{"formula": "wurtzite ZnO(101̄0), hydroxylated with 3.0 nm⁻² terminal OH, 3.0 nm⁻² bridging OH and 3.0 nm⁻² H₂O", "case": "reaction O-H* + Ti(OiPr)4 → O-Ti(OiPr)3* + iPrOH (first ligand exchange), 1.34 nm² cell", "xc": "ωB97M-V//r2SCAN+rVV10", "remark": "r2SCAN+rVV10 missed its lab check on barriers; the path ends above the lowest product, and the step's own rise may be far lower", "overall barrier (largest rise from any state to a later one, desorption included) [eV]": 1.59}
{"formula": "amorphous GaZnO_x (Ga/Zn = 5/1)", "case": "O atom (bonded to 3 Ga; 2.38 Å from the defect) at an O vacancy (charge +2; the missing O was bonded to 3 Ga; nearest metals Ga at 1.9 Å, Ga at 2.6 Å, Ga at 2.8 Å, Ga at 3.0 Å and Ga at 3.0 Å)", "xc": "HSE06 on r2SCAN geometries", "remark": "such values missed their lab check; a learned potential made the glass; includes a lasting rearrangement of the glass", "quadrupole coupling C_Q of ¹⁷O [MHz]": 6.76}
{"formula": "alpha-Al2O3", "sg": "R-3c", "case": "C on O's site next to C on O's site, charge +1, spin 1/2, about C1 symmetry", "xc": "DD-PBE0 on HSE06 geometries", "net spin on all the Al atoms [electrons]": 0.25, "net spin on all the C atoms [electrons]": 0.62, "net spin on all the O atoms [electrons]": 0.13}
{"formula": "gaseous Mo(C11H19N2)2(NtBu)Cl2 (C11H19N2 has SMILES CC(C)(C)c1cc(C(C)(C)C)[n-]n1)", "case": "from the crystal with space group P21/c, 4 formula units per primitive cell, an ordered model of a disordered crystal", "xc": "rev-vdW-DF2", "dipole moment [D]": 6.21, "mean Mo-Cl bond length [Å]": 2.397, "mean Mo-N bond length [Å]": 2.033}
{"formula": "uncovered (110) surface of SnO₂ with the rutile structure", "case": "ordered monolayer of the carboxylic acid C12H25NO2 (R-COOH → RCOO* + H*, R = 11-aminoundecyl, H* on a surface anion)", "xc": "r2SCAN+rVV10 on rev-vdW-DF2 geometries", "remark": "not checked against measurements; sensitive to the slab's thickness; a small difference, which magnifies errors", "reaction energy per added molecule (on going from 2.33 to 3.11 per nm², negative if favourable) [eV]": -2.7}
{"formula": "bare Si(001)-2×1", "case": "band of the Sn-H stretch of SnH bonded to three Si (one mode per cell) at the reacting site after the step AsH3(g) → AsH2* + H* (at the two atoms of one dimer (bare Si and bare Sn)), 2.4 nm² cell", "xc": "PBEsol", "remark": "the product may have lower forms", "mean length of the stretching bonds [Å]": 1.721}
{"formula": "W", "sg": "Im3̄m, No. 229", "case": "random substitution of tungsten by molybdenum, 25.0 per 100 lattice sites", "xc": "PBEsol", "shortest distance from Mo to the nearest Mo [Å]": 2.71, "shortest distance from Mo to the nearest W [Å]": 2.71, "shortest distance from W to the nearest W [Å]": 2.71}
{"formula": "amorphous La2Hf2O7", "case": "reaction Hf-O + NH3 → Hf-NH2 + H-O of one molecule with one Hf-O bond, lowest found in a search over such bonds", "xc": "r2SCAN+rVV10", "remark": "this method missed its lab check on reaction energies; a learned potential made the glass; the search is unsure in glasses with a metal; the attacked bond doesn't fully break", "reaction energy (from the free gas and the empty glass, negative if favourable) [eV]": -0.03}